First-principles data

GAM predicts that HfSe2I2 (C2/m) has a mean electron effective mass of 0.99 electron masses.
HSE06 hybrid DFT gives BaP (Immm) a calculated smallest direct gap of 1.066 eV.
PET-OMat-S (machine-learned potential) gives Pb2MgS3 (P-3m1) an elastic constant C44 of 41.50 GPa, a Poisson's ratio (Hill average) of 0.280, a longitudinal speed of sound in a polycrystal of 3.946 km/s, a transverse speed of sound in a polycrystal of 2.182 km/s and an elastic Debye temperature of 251.4 K.
HISS+SOC gives Ca6ZrSe2S6 (Fm-3m) a calculated smallest direct gap of 3.478 eV, a hole mass (harmonic mean over directions) of 0.621 m_e, a shear modulus (Hill average) of 35.61 GPa, a Young's modulus (Hill average) of 87.08 GPa, an elastic constant C11 of 112.4 GPa and an elastic constant C12 of 22.37 GPa.
r2SCAN meta-GGA gives GeSi5C6 (R3) a density of 3.726 g/cm³, a mean distance to the nearest neighbour of 1.889 Å, a lattice constant a of 5.368 Å, a lattice constant c of 15.28 Å and a mean distance from the Ge site to its 4 nearest neighbours of 1.962 Å.
HSE06 hybrid DFT gives SrCa2O3 (P-3m1) a calculated smallest direct gap of 5.281 eV.
vdW-DF-cx gives Al7P2As5 (R3m) a calculated band gap of 1.4 eV.
r2SCAN meta-GGA predicts that Ga3AlN4 (R3m) (under uniaxial strain of +1.6% in the [11-20] direction, other dimensions fixed) has a lowest optical phonon at the zone centre (negative if imaginary) of 107.9 cm⁻¹.
GW (G₀W₀@r²SCAN) predicts that K2NaLiSe2 (P-4m2) has a calculated band gap of 4.3 eV.
HSE06 hybrid DFT gives TiSiC2 (P3m1) (uniaxially strained by -1% along [0001]) a lattice constant a of 3.237 Å, a lattice constant c of 5.054 Å, a density of 3.620 g/cm³, a mean distance to the nearest neighbour of 1.908 Å, a shortest distance from Ti to its first shell of neighbours of 1.960 Å and a longest distance from Ti to its first shell of neighbours of 2.095 Å.
DFT (PBEsol) predicts that AuCuS (Cmcm) has a density of states within about 0.2 eV of the Fermi level of 0.079 states/eV per atom, a shear modulus (Hill average) of 21.48 GPa, a Young's modulus (Hill average) of 58.41 GPa, a Poisson's ratio (Hill average) of 0.360, a longitudinal speed of sound in a polycrystal of 3.290 km/s and a transverse speed of sound in a polycrystal of 1.539 km/s.
r²SCAN+rVV10 predicts that Ca2NiPd (Immm) has a density of states within about 0.4 eV of the Fermi level of 0.426 states/eV per atom.
HSE06 hybrid DFT predicts that Hf2GeN4 (I-42d) (uniaxially strained by -2.4% along [001]) has a calculated smallest direct gap of 2.653 eV, an energy relative to the unstrained cell of 6.489 meV/atom and a uniaxial stress, positive in tension of -6.975 GPa.
HSE06 hybrid DFT predicts that Zr3TiO8 (P-43m) has a calculated band gap of 5.2 eV.
DFT-LDA predicts that MgInAlO4 (R3m) (uniaxially strained by +3% along [0001]) has a calculated band gap of 2.5 eV.
WC predicts that RhSn2 (Fm-3m) has a density of states within about 0.2 eV of the Fermi level of 0.393 states/eV per atom and a mean Fermi velocity of 8.304 10⁵ m/s.
r2SCAN meta-GGA gives LuRuSn (P4/nmm) a volume of 22 Å³ per atom.
HSE06+SOC predicts that ZrVI6 (P-31m) (remark: not the ground state) has a net magnetic moment of 0.4 μB per atom.
r²SCAN+D3(BJ)-ATM predicts that In2Ga2AlP5 (Imm2) has a hole mass (harmonic mean over directions) of 0.256 m_e.
rev-vdW-DF2 predicts that Cu2GaBTe4 (I-4) (uniaxially strained by +0.5% along [100]) has an energy relative to the unstrained cell of 0.057 meV/atom and a uniaxial stress, positive in tension of 0.248 GPa.
r²SCAN+D3(BJ)-ATM predicts that Na2SiS3 (Cmc21) (on the lattice of Ag2SiS3) has a calculated smallest direct gap of 3.579 eV.
MACE-MPA-0 (machine-learned potential) gives MgNi2Al (P63/mmc) an elastic constant C44 of 51.79 GPa, a Poisson's ratio (Hill average) of 0.282, a longitudinal speed of sound in a polycrystal of 5.918 km/s, a transverse speed of sound in a polycrystal of 3.259 km/s and an elastic Debye temperature of 447.4 K.
rev-vdW-DF2 gives As2S2Se (R-3m) a shear modulus (Hill average) of 29.28 GPa, a Young's modulus (Hill average) of 71.86 GPa, an elastic constant C11 of 118.3 GPa, an elastic constant C12 of 33.47 GPa and an elastic constant C13 of 23.63 GPa.
AM05 gives CsKNb2O6 (R3m) a mean electron effective mass of 1.46 electron masses.